{"compound": "reaction NiCl* → Ni* + Cl* on Ni-terminated δ-Ni2Si(100) (axes b < a < c) precovered with 15.3 Si per nm²", "system": "1.05 nm² cell", "method": "harmonic transition-state theory on RPBE//rev-vdW-DF2", "remark": "a bond is so stretched that an adsorbate may be little more than its pieces; the barrier may be far too high, as the path may not begin at the reactant's lowest pose", "log10 of the forward rate constant in s⁻¹ at 200 °C": 7.0, "log10 of the forward rate constant in s⁻¹ at 300 °C": 7.9, "log10 of the forward rate constant in s⁻¹ at 400 °C": 8.6}
{"compound": "a free-standing (100) film of 6 cation layers cut from non-polar orthorhombic (Pbcn) ZrO2", "system": "indexed on a 5.0 × 5.6 × 5.2 Å cell, with 1 × (O replaced by NH) on each face per 29 Å² cell", "method": "r2SCAN on r2SCAN+rVV10 geometries", "remark": "not checked against measurements; the Pbcn crystal isn't quite a minimum; it may have no barrier to the lower form; only metastable", "E_surf (mean of both faces, relative to the crystal and free NH3 and H2O at 0 K) [J m⁻²]": 2.56, "E_rel w.r.t. bulk monoclinic P21/c, NH3(g) and H2O(g) at 0 K [meV per cation]": 900.3}
{"compound": "Ta", "space_group": "Im-3m, no. 229", "system": "1/2⟨111⟩ screw dislocation with an N interstitial, Burgers vector 1/2⟨111⟩, line along ⟨111⟩, one defect per 8.5 Å of line", "method": "PBEsol", "N nearest-neighbour distance at the dislocation core [Å]": 2.06, "Loewdin partial charge of the nitrogen atom at the dislocation core [e]": -0.58, "separation between the most favourable binding site and the centre of the dislocation core [Å]": 3.8, "excess Voronoi volume of its most stable site in the clean dislocation core [%]": 1.2}
{"compound": "OH-functionalized amorphous InGaZnO4 (6.9 groups/nm²)", "system": "reaction O-H* + AlEt3 → O-AlEt2* + C2H6 (first ligand exchange), 1.16 nm² cell", "method": "rev-vdW-DF2//r2SCAN+rVV10", "remark": "not checked against measurements; one patch of a glass that a learned potential made", "reactant adsorption energy (negative if bound) [eV]": -1.79, "energy of the separated products relative to the separated reactants [eV]": -3.04, "energy of the adsorbed products relative to the separated reactants, prior to desorption [eV]": -3.39, "desorption energy of the gas-phase product [eV]": 0.35}
{"compound": "hydroxylated α-cristobalite SiO2(101) (single silanols, 4.9 OH/nm²)", "system": "band of the O-H stretch of weakly hydrogen-bonded OH bonded to Si (the highest in wavenumber of 3 such; one mode per cell) at the reacting site after the step Hf-O-H* + HfCl4 → Hf-O-HfCl3* + HCl (earlier: HfCl4 binds at O-H and loses Cl as HCl, then H2O replaces the grafted group's Cl with OH, releasing HCl (three times)), 1.6 nm² cell", "method": "r2SCAN+rVV10", "remark": "such values missed their lab check in r2SCAN+rVV10; the product may have lower forms; rough for a hydrogen-bonded group", "anharmonicity-corrected wavenumber (Morse model) [cm^-1]": 3553}
{"compound": "the reaction SiHCl3* → SiHCl2* + Cl* on Si-terminated PtSi(011) (axes b < a < c) precovered with 3.8 CH2CHCH2 per nm²", "system": "1.58 nm² cell", "method": "r2SCAN+rVV10//rev-vdW-DF2", "remark": "the same calculation in rev-vdW-DF2 missed its lab check on clean surfaces' barriers; the barrier may be too high, as the path starts above the reactants' lowest state; the layer rearranges into a higher form than its reference, and a lower one may exist; DFT didn't follow the whole path; the clean surface's value is doubtful", "change in apparent activation energy relative to the clean surface, both measured from the gas phase [eV]": 1.19}
{"compound": "isolated GeO2(001) slab of 8 cation planes built from the α-PbO2-like Pbcn phase", "system": "indexed on a 4.3 × 5.3 × 4.8 Å cell, bare", "method": "r2SCAN+rVV10", "remark": "the same calculation in HSE06 missed its lab check; the k-mesh can miss a band edge", "ionisation energy from the bulk band edge (mean of both faces) [eV]": 9.09}
{"compound": "cubic Sc2O3", "space_group": "Ia-3", "system": "N on O's site next to a vacancy of Sc, charge +1, C1 symmetry, local vibrational mode: the 2nd highest of 2, an asymmetric O-N-O stretch", "method": "r2SCAN", "remark": "its lab check passed, but had no case like this", "vibrational frequency in the harmonic approximation [cm^-1]": 861, "harmonic frequency ω with nitrogen-15 substituted for the defect's nitrogen-14 atom [cm^-1]": 846}
{"compound": "bare WC(0001), ending in W", "system": "ordered monolayer of the carboxylic acid C19H38O2 (R-COOH → RCOO* + ½ H2, R = octadecyl), 3.9 molecules per nm², 2 per cell", "method": "BEEF-vdW on rev-vdW-DF2 geometries", "remark": "not checked against measurements", "work function of the unfunctionalized surface [eV]": 5.11}
{"compound": "the aqueous cleavage of the Ge-Si bond of GeH(OH)2-SiH3 (a cluster model of SiGe) by HF with H3O⁺", "system": "3 further explicit waters, etchant at 1 mol/L, its parts already together, associative path", "method": "r2SCAN-D4/SMD//B3LYP-D4", "remark": "this method missed its lab check; ωB97M-V's barriers for Ge and SiGe are far above those from measured etch rates", "Gibbs free energy barrier at 25 °C (largest rise from the reactants or any preceding minimum, including off-path minima) [kJ/mol]": 161.1, "base-10 logarithm of the per-bond Eyring rate in s⁻¹ at 25 °C and a pre-associated etchant concentration of 1 mol L⁻¹": -15.4}
{"compound": "interstitial O near the interface of orthorhombic Hf0.5Zr0.5O2(100) on amorphous Al2O3", "system": "4.7 Å into the orthorhombic Hf0.5Zr0.5O2 from interface 2, bonded to 1 Hf + 2 Zr at charge 0, bonded to 2 Hf + 2 Zr at charge -2", "method": "HISS", "remark": "one site in one model; the defect moves or rebonds away from this site; its depth differs with its charge; the same calculation in HSE06 missed its lab check", "trap level E_t(0/-2) referenced to E_V of orthorhombic Hf0.5Zr0.5O2 [eV]": 2.88}
{"compound": "alpha-Al2O3", "system": "S on the O site, charge +1, spin 1/2, about C2 symmetry, nucleus: O with 4 Al at 1.83 to 1.98 Å, 2.91 Å from the atom with the most spin, mean of 2 alike", "method": "PBEsol on HSE06 geometries", "remark": "this charge is never the stable one", "isotropic part of the ¹⁷O hyperfine tensor [MHz]": -1.43, "anisotropic part b of the ¹⁷O hyperfine interaction (A∥ = a_iso + 2b) [MHz]": -2.39, "net unpaired spin inside the atomic Voronoi polyhedron [electrons]": 0.014}
{"compound": "Cu(acac)2 adsorbed on Al/Cu-terminated θ-CuAl2(101)", "system": "acac: acetylacetonate", "method": "detailed balance with unit sticking on optB88-vdW//rev-vdW-DF2", "remark": "the same calculation in rev-vdW-DF2 missed its lab check on binding energies; some starts fell apart, so it may be short-lived", "log10 of the desorption rate constant in s⁻¹ at 200 °C": -31.2, "log10 of the desorption rate constant in s⁻¹ at 300 °C": -22.5, "log10 of the desorption rate constant in s⁻¹ at 400 °C": -16.4}
{"compound": "unsupported ultrathin film of rutile-phase TiO2 (P42/mnm) consisting of 6 cation planes parallel to (100)", "system": "2×2 cell, with 1 × (3 O replaced by 2 N) on each face per 54 Å² cell", "method": "r2SCAN+rVV10", "remark": "not checked against measurements", "mean Bader charge of the cations in cation layer 1 from the higher-vacuum-level face [e]": 2.20, "mean Bader charge of the cations in cation layer 2 from the higher-vacuum-level face [e]": 2.30, "mean Bader charge of the cations in cation layer 3 from the higher-vacuum-level face [e]": 2.35, "mean Bader charge of the cations in cation layer 4 from the higher-vacuum-level face [e]": 2.35, "mean Bader charge of the cations in cation layer 5 from the higher-vacuum-level face [e]": 2.30, "mean Bader charge of the cations in cation layer 6 from the higher-vacuum-level face [e]": 2.19}
{"compound": "hydroxylated wurtzite ZnO(0001) with a bridging OH density of 5.6 × 10¹⁴ cm⁻²", "system": "C atom (in C5H7O2; bonded to O and 2 C; one of 2 alike) of reacted acetylacetone (enol) (split into C5H7O2 (on Zn) and H (on O)), coverage 0.92 per nm²", "method": "PBEsol ΔSCF on r2SCAN+rVV10 geometries", "remark": "not checked against measurements; the slab has an unscreened polarization field; other products may be lower; less sure, as electrons probably drifted into a level that the hole pulls down", "ΔBE of C 1s with respect to C bonded to O and 2 C in isolated acetylacetone (C-O 1.25 Å, C-C 1.43 to 1.50 Å) [eV]": -2.52}
{"compound": "rhombohedral AlLaO3", "space_group": "R-3c, no. 167", "system": "F-N pair (F_O–N_O), in its lowest form at each charge", "method": "DD-r2SCAN", "remark": "rough, as the host's stress is far from linear; its two charges lie on unlike sites or axes; not checked against measurements", "∂(ε(+1/0) − E_VBM)/∂P [meV/GPa]": -2, "d[E_C − ε(+1/0)]/dP [meV/GPa]": -7}